DFT results

* hcp Ti: optB88-vdW relaxed volume difference with respect to the rev-vdW-DF2 value 0.5 %